DFT results

Formula  Case  Functional  Remark  Height of the precursor's Mo relative to the undisturbed layer's topmost non-H atom [Å]  Bader charge of the adsorbate [e]
clean TiN(100) surface  MoF6 adsorbed on a full inhibitor layer of pyridine (bound by pyridine → C5H4N* + ½ H2; 4.5 per nm²), less one molecule per cell,, 1.78 nm² cell  r2SCAN+rVV10  it binds more strongly between the inhibitors; its electronic state is in doubt; the adsorbed precursor is ionized, so this holds only at about one per cell  2.0  -0.98